Q: What does optB88-vdW on rev-vdW-DF2 geometries give for an ordered monolayer of the thiol C6H6S (R-SH → RS* + ½ H2, R = phenyl) on clean Ru(0001) (surface density 3.17 molecules per nm², 1 in each cell) (remark: this kind of calculation missed its lab check; such changes were mostly too negative; noisy by about 0.05 eV)?
A: The change in work function on coating is -1.68 eV.

Q: What does HSE06+rVV10 on r2SCAN+rVV10 geometries give for a single Li atom on unsupported pristine single-layer graphene at 4% equibiaxial tensile strain (remark: the same calculation in r2SCAN+rVV10 missed its lab check)?
A: The binding energy (at its deepest site, against the free atom, positive if bound) is 1.69 eV and the energy relative to the free atom (at the transition state for passing through) is 4.13 eV.

Task: estimate the ωB97X-D3(BJ) result for gaseous AlCl2(NCO)⁺ (doublet, cation of: dichloro(isocyanato)aluminium).
Answer: Hirshfeld charge on the Al atom 0.72 e, Hirshfeld charge on each Cl atom -0.06 e, Hirshfeld charge on the isocyanato ligand 0.40 e, Hirshfeld spin population on the Al atom 0.01, Hirshfeld spin population on each Cl atom 0.03 and Hirshfeld spin population on the isocyanato ligand 0.92

Task: estimate the HSE06 result for a Ga_Pb center in ordered PbZr0.5Ti0.5O3 in R3m (3a site, 9-fold coordinated by O, average neighbour distance 2.77 Å, with elemental reservoirs) (remark: not checked against measurements).
Answer: formation energy with Fermi level in mid gap 0.11 eV, most stable charge with Fermi level in mid gap 1 e, formation energy with Fermi level at valence band top (charge +1) -1.85 eV and formation energy with Fermi level at valence band top (charge -1) 2.96 eV

Q: What does ωB97M-V without VV10//ωB97X-D3(BJ) give for gaseous Rh(Me-amd) (name: (N,N'-dimethylacetamidinato)rhodium) (remark: a ground state's spin is unsure)?
A: The dipole moment is 1.42 D.

Task: estimate the RPBE//r2SCAN+rVV10 result for the reaction HfCl4 → HfCl3* + Cl* (dissociative adsorption) on uncovered Ge(100)-p(2×2) with buckled surface dimers (1.28 nm² supercell) (remark: not checked against measurements).
Answer: adsorption energy before reaction (negative if bound) -0.04 eV, reaction energy (from the separated reactants to the product) 0.13 eV and reaction energy (from the separated reactants to the product, at the best site found) 0.37 eV

Q: What does optB88-vdW on rev-vdW-DF2 geometries give for an ordered monolayer of the carboxylic acid C19H38O2 (R-COOH → RCOO* + ½ H2, R = octadecyl) on clean Mo(110) (surface density 3.58 molecules per nm², 1 in each cell) (remark: not checked against measurements; noisy by about 0.05 eV)?
A: The work function of the uncoated surface is 4.85 eV.

Q: What does rev-vdW-DF2//r2SCAN+rVV10 give for the reaction [C2H5O]* + Mo(NtBu)2(NMe2)2 → NMe2* + [C2H5O]Mo(NtBu)2(NMe2) (Mo(NtBu)2(NMe2)2 = bis(tert-butylimido)bis(dimethylamido)molybdenum) at a full inhibitor layer of ethanol (bound by EtOH + OH* → C2H5O* + H2O; 5.4 per nm²), less one molecule per cell, on amorphous Al2O3 with 7.2 OH per 100 Å² of surface (surface cell area 1.11 nm²) (remark: not checked against measurements; from a constrained structure, not a true saddle; one patch of a glass that a learned potential made; the constraint may raise the top; the slab has a lower form)?
A: The transition-state energy (relative to the separated reactants) is 1.03 eV.

Task: estimate the r2SCAN on r2SCAN+rVV10 geometries result for intact adsorbed trisilylamine on bare Cu(111) (coverage 1.14 per nm²).
Answer: work function with the adsorbate 4.16 eV

Q: What does DD-r2SCAN give for Ti on Ga's site next to interstitial O in beta-Ga2O3 in C2/m (in its lowest form at each charge) (remark: the pair may not be bound; the supercell may bias an open shell's anisotropy; not checked against measurements)?
A: The lowest principal value of the elastic dipole (positive if it expands the crystal) (charge +2, Fermi level at the valence band top) is 9.0 eV, the middle principal value of the elastic dipole (positive if it expands the crystal) (charge +2, Fermi level at the valence band top) is 12.4 eV and the highest principal value of the elastic dipole (positive if it expands the crystal) (charge +2, Fermi level at the valence band top) is 14.3 eV.

Q: What does ωB97M-V/SMD//B3LYP-D4 give for the second intermediate in the aqueous cleavage of the Si-N bond of Si(CH3)2(NH2)-NHSiH3 (a cluster model of SiCN) by water (helped by H3PO4) (3 further explicit waters, etchant at 1 mol/L, associative path; at this point: adduct)?
A: The Si-N Wiberg bond order (bond to the leaving group) is 0.39, the intrinsic atomic orbital charge on the central Si is 1.60 e, the intrinsic atomic orbital charge on the leaving N is -0.94 e and the Si-O Wiberg bond order (new bond) is 0.74.

Task: estimate the ωB97M-V/SMD//B3LYP-D4 result for the second transition state in the aqueous cleavage of the Si-O bond of SiF3-OPO(OH)2 (a cluster model of phosphosilicate glass) by water (helped by H3PO4) (3 further explicit waters, etchant at 1 mol/L, associative path; at this point: H transfer).
Answer: Si-O Wiberg bond order (bond to the leaving group) 0.64, intrinsic atomic orbital charge on the central Si 2.04 e and intrinsic atomic orbital charge on the leaving O -0.98 e

Q: What does PBE0-D3(BJ) give for the gas-phase reaction GeH3(OtBu) → GeH2(OtBu) + H?
A: The Ge-H distance to the leaving ligand in the reactant is 1.533 Å, the total Wiberg-Mayer bond order to the leaving ligand is 0.92, the relaxed force constant of the bond that breaks is 262 N/m, the Bader charge on the leaving ligand in the reactant is -0.36 e and the electronic dissociation energy to unrelaxed fragments is 350 kJ/mol.

Q: What does r2SCAN+rVV10 give for polar orthorhombic (Pca21) ZrO2 with Mg on 3.12% of the cation sites and compensating vacancies on 1.56% of the O sites (film orientation (001), +3% biaxial strain, Zr31MgO63 simulation cell, one quasi-random structure)?
A: The mean Bader charge of Mg is 1.76 e, the mean Bader charge of Zr is 2.69 e and the mean Bader charge of O is -1.35 e.

Q: What does transition-state theory on HSE06-D3(BJ)//r2SCAN+rVV10 give for acetic acid adsorbed on OH-covered Cu2O(100) (5.6 bridging OH per nm²), a model for native Cu oxide (10 Pa gas pressure, 1.43 nm² cell) (remark: not checked against measurements)?
A: The log10 of the equilibrium fractional coverage by the intact molecule, ignoring reactions (250 °C) is -5.1.

Q: What does HSE06 give for the (V_O + V_O) complex in wurtzite zinc(II) oxide (charge +1, spin 1/2, about C1 symmetry, nucleus: Zn with 3 O at 1.93 to 1.94 Å, 3.35 Å from the atom with the most spin) (remark: this charge is never the stable one)?
A: The quadrupole coupling eQVzz/h of ⁶⁷Zn is 44.5 MHz, the field-gradient asymmetry η is 0.07, the net spin on the atom (in its Voronoi cell) is 0.160 electrons, the net s spin on the atom (in its PAW sphere) is 0.017 electrons, the net p spin on the atom (in its PAW sphere) is 0.025 electrons and the net d spin on the atom (in its PAW sphere) is 0.006 electrons.

Q: What does r2SCAN+rVV10 give for a free-standing (101) film of 5 cation layers cut from tetragonal (P42/nmc) HfO2 (indexed on a 3.6 × 3.6 × 5.2 Å cell, with 1 × (3 O replaced by 2 N) on each face per 45 Å² cell) (remark: not checked against measurements; it may have no barrier to the lower form; only metastable)?
A: The surface energy (mean of both faces, relative to the crystal and free NH3 and H2O at 0 K) is 3.45 J/m², the energy relative to the bulk monoclinic (P21/c) phase and free NH3 and H2O at 0 K is 1091.6 meV per cation, the energy change from the bare film (per 3 O replaced by 2 N, taking up NH3 and giving off H2O, negative if favorable) is 5.294 eV, the energy above the lowest structure found for this film is 43 meV per cation, the magnitude of the difference between its faces' vacuum levels is 0.00 eV and the change in ionisation energy from the bare film (from the bulk band edge, mean of both faces) is -0.50 eV.

Q: What does r2SCAN+rVV10 give for a shorted capacitor of tetragonal (P4mm) PbTiO3 (001) between Pd(001) electrodes (16 cation planes thick, ending in TiO2 below and PbO above, fcc Pd strained to fit the film, abrupt single-domain model, polarized toward the top interface, planes counted from the interface that the polarization points away from) (remark: not checked against measurements)?
A: The mean cation Bader charge in cation plane 7 is 2.29 e, the mean cation Bader charge in cation plane 8 is 1.43 e, the mean cation Bader charge in cation plane 9 is 2.29 e, the mean cation Bader charge in cation plane 10 is 1.43 e, the mean cation Bader charge in cation plane 11 is 2.29 e and the mean cation Bader charge in cation plane 12 is 1.43 e.

Q: What does transition-state theory on ωB97M-V//PBE0-D3(BJ) give for the gas-phase reaction P(OtBu)3 + H2O → P(OH)(OtBu)2 + tBuOH (remark: not checked against measurements; the barrier from the reactants' complex may be much higher)?
A: The log10 of the rate per molecule in s⁻¹ under 100 Pa of the co-reactant (200 °C) is -17.3, the log10 of the rate per molecule in s⁻¹ under 100 Pa of the co-reactant (300 °C) is -13.9 and the log10 of the rate per molecule in s⁻¹ under 100 Pa of the co-reactant (400 °C) is -11.5.

Task: estimate the r2SCAN on r2SCAN+rVV10 geometries result for an O atom (bonded to H and C, and to Ga of the surface; donating an H bond to O) of intact adsorbed EtOH on a-InGaZnO4 functionalized with OH at 6.9 groups/nm² (θ = 0.86 nm⁻²) (remark: one small patch, and a learned potential made the glass; the surface is metastable, as it has a lower form).
Answer: Bader charge of O (ground state) -1.26 e, Bader charge of O (with the core hole, counting its charge) -0.77 e and adsorbate's gain of Bader electrons with the core hole (which overstates the charge transfer) 0.21

Task: estimate the ωB97X-D3(BJ) result for gaseous BMe2(NCO)⁻ (doublet, anion of: (isocyanato)dimethylborane) (remark: the ion is at best metastable).
Answer: Hirshfeld charge on the B atom 0.12 e, Hirshfeld charge on each methyl ligand -0.17 e, Hirshfeld charge on the isocyanato ligand -0.76 e, Hirshfeld spin population on the B atom 0.11, Hirshfeld spin population on each methyl ligand 0.03 and Hirshfeld spin population on the isocyanato ligand 0.84

Q: What does rev-vdW-DF2 give for Rh(cod)Cp adsorbed on Rh(111) precovered with 7.6 O per nm² (1.57 nm² cell, cod: 1,5-cyclooctadiene) (remark: the search may have missed a lower arrangement of the layer)?
A: The net Bader charge on the adsorbate is 0.51 e, the work function change on adsorption is -1.76 eV and the highest harmonic wavenumber of the adsorbate is 3150 cm-1.

Q: What does RPBE on rescaled rev-vdW-DF2 geometries give for atomic fluorine occupying a subsurface interstice of aluminum/iridium-terminated IrAl(110) (F in its lowest-energy position at 2.15–4.3 Å depth, 2.0 atoms nm⁻²) (remark: the same calculation in rev-vdW-DF2 missed its lab check on pure metals)?
A: The absorption energy (F taken from gaseous HF minus ½ H2, negative if exothermic) is 4.97 eV.

Q: What does HSE06+rVV10 on r2SCAN+rVV10 geometries give for Mg single atom on suspended monolayer h-BN with a single V_N defect (remark: the same calculation in r2SCAN+rVV10 missed its lab check)?
A: The binding energy (at its deepest site, against the free atom, positive if bound) is 0.65 eV, the energy relative to the free atom (at the transition state for passing through) is 2.70 eV, the energy relative to an adatom on the pristine sheet (at its deepest site) is -0.49 eV and the energy relative to an adatom on the pristine sheet (at the transition state for passing through) is 2.86 eV.

Task: estimate the PBE0-D3(BJ)//ωB97X-D3(BJ) result for cleavage of the AlH(PH3)–H bond in gas-phase AlH2(PH3) (remark: not checked against measurements).
Answer: bond dissociation energy at 0 K 2.42 eV

Q: What does ωB97M-V//ωB97X-D3(BJ) give for the gas-phase dissociation MoO(NMe2)2 → MoO(NMe2) + NMe2 (remark: not checked against measurements)?
A: The bond dissociation energy at 0 K is 3.29 eV.

Task: estimate the HSE06 on r2SCAN+rVV10 geometries result for a substrate-free ZrO2 film with a thickness of 6 cation layers, cut parallel to the (001) plane of the polar Pca21 crystal (polar direction c, O exchanged for NH at a coverage of 1 per 27 Å² per face, face signs follow the as-cut polarization) (remark: not checked against measurements; the film left that phase as it relaxed, and what it became depends on the search; sensitive to the arrangement of H).
Answer: vacuum level at the polarization's positive face minus that at its negative face 0.00 eV

Task: estimate the r2SCAN+rVV10 result for Al,Ta-codoped polar orthorhombic ZrO2 (Pca2₁) with 6.25% Al and 6.25% Ta on the cation sites (film orientation (001), -2% biaxial strain, Zr28Al2Ta2O64 simulation cell, one quasi-random structure) (remark: not checked against measurements).
Answer: lattice constant a 5.167 Å, lattice constant b 4.919 Å and lattice constant c 5.122 Å

Q: What does PBEsol on HSE06 geometries give for the (V_C + V_C) complex in zinc-blende silicon carbide (3C polytype, charge +1, spin 1/2, about Cs symmetry, nucleus: Si with 4 C at 1.88 to 1.90 Å, 3.06 Å from the atom with the most spin, mean of 2 alike) (remark: the isotropic part lacks core polarization)?
A: The isotropic ²⁹Si hyperfine coupling a is -5.73 MHz and the axial ²⁹Si hyperfine coupling b (A∥ = a + 2b) is -1.25 MHz.

Q: What does CCSD(T)//ωB97X-D3(BJ) give for the gas-phase dissociative electron attachment e⁻ + Mo(CNMe) → Mo + CNMe⁻ (as loosely held pieces) (CNMe: methyl isocyanide) (remark: not checked against measurements; a ground state's spin is unsure)?
A: The thermochemical threshold energy at 0 K is 0.76 eV.

Task: estimate the r2SCAN result for interstitial H near the interface of Al2O3 on Si(001) (7.9 Å into the Si from interface 2, the lower (001) face of Si against Al2O3, bonded to 2 Si at charge +1, bonded to 1 Si at charge -1) (remark: one site in one model; the same calculation in HSE06 missed its lab check).
Answer: effective correlation energy U (charge 0) 0.04 eV

Q: What does ωB97X-D3(BJ) give for gaseous HfCl(OEt)⁻ (doublet, anion of: chloro(ethoxo)hafnium)?
A: The Hf-Cl distance is 2.452 Å, the Hf-O distance is 1.951 Å and the Cl-Hf-O angle is 179 degrees.